DFT results

crystal & system & method & remark & thermochemical threshold energy at 0 K [eV] \\
\hline
reaction SnH₂(CF₃)(g) + e⁻ → SnH₂(g) + CF₃⁺(g) + 2e⁻ & - & ωB97M-V//ωB97X-D3(BJ) & not checked against measurements & 10.63 \\
electron-induced dipolar dissociation of gaseous MoOFCl into Cl⁻ and MoOF⁺ & - & ωB97M-V//ωB97X-D3(BJ) & not checked against measurements & 9.18 \\
gas-phase dissociative electron attachment e⁻ + Cu(OEt) → Cu + OEt⁻ & - & PBE0-D3(BJ)//ωB97X-D3(BJ) & not checked against measurements & 0.80 \\
e + GaOBr → Br + GaO+ + 2e (dissociative ionization, gas phase) & - & CCSD(T)//ωB97X-D3(BJ) & not checked against measurements & 13.23 \\
electron-impact dissociative attachment of MoSF₄ gas forming MoF₄ and S⁻ & - & ωB97M-V//ωB97X-D3(BJ) & not checked against measurements; unsure, as CCSD(T) disagrees & 1.30 \\
gas-phase dissociative electron attachment e⁻ + MoCp2(NH2) → MoCp(NH2) + Cp⁻ & - & B2GP-PLYP-D3(BJ)//ωB97X-D3(BJ) & not checked against measurements & 1.90 \\
process MoO₂Cl₂(AsH₃)(g) + e⁻ → MoO₂Cl(AsH₃)(g) + Cl⁺(g) + 2e⁻ & - & B2GP-PLYP-D3(BJ)//ωB97X-D3(BJ) & not checked against measurements & 16.48 \\
the gas-phase ion-pair formation e⁻ + SeH(CF3) → Se(CF3)⁺ + H⁻ + e⁻ & - & ωB97M-V//ωB97X-D3(BJ) & not checked against measurements & 12.45 \\
e + WO₂S → S + WO₂+ + 2e (dissociative ionization, gas phase) & - & r2SCAN-D4//ωB97X-D3(BJ) & not checked against measurements & 13.33 \\
the gas-phase dissociative electron attachment e⁻ + CH2FCH=CH2 → C2H3 + CH2F⁻ & parent molecule: 3-fluoropropene & r2SCAN-D4//ωB97X-D3(BJ) & not checked against measurements & 3.99 \\
the gas-phase dissociative ionization e⁻ + SiH2(SMe2) → SiH2⁺ + Me2S + 2 e⁻ & - & ωB97M-V//ωB97X-D3(BJ) & not checked against measurements & 10.13 \\
gas-phase dipolar dissociation e⁻ + PtI → Pt⁺ + I⁻ + e⁻ & - & r2SCAN-D4//ωB97X-D3(BJ) & not checked against measurements & 8.78 \\
reaction Co(C₂H₄)₂(g) + e⁻ → Co(C₂H₄)(g) + C₂H₄⁺(g) + 2e⁻ & - & ωB97M-V//ωB97X-D3(BJ) & not checked against measurements; unsure, as CCSD(T) disagrees; spin-contaminated; a ground state's spin is unsure & 11.89 \\
SiCl₂⁻ formation through loss of neutral SiH₃O in DEA to gaseous SiCl₂(OSiH₃) & - & B2GP-PLYP-D3(BJ)//ωB97X-D3(BJ) & not checked against measurements & 2.75 \\
gas-phase dissociative ionization e⁻ + MoMeCl4 → MoMeCl3 + Cl⁺ + 2 e⁻ & - & r2SCAN-D4//ωB97X-D3(BJ) & not checked against measurements & 15.34 \\
gas-phase dissociative ionization e⁻ + ZnEtF → ZnF⁺ + C2H5 + 2 e⁻ & - & CCSD(T)//ωB97X-D3(BJ) & not checked against measurements & 12.48 \\